Simulation summary

With PBEsol+U, we obtain for CdLi6O4 (No. 137) a reciprocal of the direction-averaged inverse hole effective mass of 1.646 m₀.

With GGA-PBEsol, we obtain for erbium disilicide (No. 191) (under biaxial strain of -3% in the (0001) plane, other dimensions fixed) a net spin moment of 0.7 μ_B/atom.